Calculated properties

We ran transition-state theory on HSE06-D3(BJ)//r²SCAN+rVV10 on the reaction [C5H7O2]* + RuCp2 → C5H5* + [C5H7O2]Ru(C5H5) (RuCp2 = bis(cyclopentadienyl)ruthenium) at a full inhibitor layer of acetylacetone (enol) (bound by Hacac + NH2* → C5H7O2* + NH3; 3.4 per nm²) on amorphous Si3N4 with 4.3 NH2 and 4.3 NH per nm² (1.16 nm² cell, gas at 10 Pa) (remark: not checked against measurements; from a constrained structure, not a true saddle; its edge-sharing tetrahedra may be unusually reactive; one patch of a glass that a learned potential made; the final products' energy is unknown; the slab has a lower form; with estimated vibrations) and found that its log10 of the net turnover frequency in s⁻¹ at 150 °C, neglecting competing reactions is -82.7, its log10 of the net turnover frequency in s⁻¹ at 250 °C, neglecting competing reactions is -67.0 and its log10 of the net turnover frequency in s⁻¹ at 350 °C, neglecting competing reactions is -56.3.

We ran transition-state theory on HSE06-D3(BJ)//r²SCAN+rVV10 on the reaction Mo(CO)6 → Mo(CO)5* + CO at a full inhibitor layer of pivalic acid (bound by tBuCOOH + OH* → C5H9O2* + H2O; 2.8 per nm²) on amorphous SiO₂ with 4.1 OH/nm² (1.45 nm² periodic slab, gas held at 10 Pa) (remark: not checked against measurements; one patch of a glass that a learned potential made; the slab has a lower form; with estimated vibrations) and found that its log10 of the net turnover frequency in s⁻¹ at 150 °C, neglecting competing reactions is -19.5, its log10 of the net turnover frequency in s⁻¹ at 250 °C, neglecting competing reactions is -15.8 and its log10 of the net turnover frequency in s⁻¹ at 350 °C, neglecting competing reactions is -13.3.

When the reaction [C4H10O3P]H* + MoCl5 → [C4H10O3P]MoCl4* + HCl at a full inhibitor layer of butylphosphonic acid (bound by BuPO3H2 → PC4H10O3* + ½ H2; 5.7 per nm²) on bare Ru(0001) (1.57 nm² cell, gas at 10 Pa) is calculated with transition-state theory on rev-vdW-DF2//r²SCAN+rVV10 (remark: not checked against measurements; each molecule is taken to wait as the bound ion; from a constrained structure, not a true saddle; the adsorbed precursor is ionized, so this holds only at about one per cell; the final products' energy is unknown; the reference layer relaxed to a lower form; with estimated vibrations), the log10 of the net turnover frequency in s⁻¹ at 250 °C, neglecting competing reactions is -30.5, the log10 of the net turnover frequency in s⁻¹ at 400 °C, neglecting competing reactions is -23.1 and the log10 of the net turnover frequency in s⁻¹ at 550 °C, neglecting competing reactions is -19.2.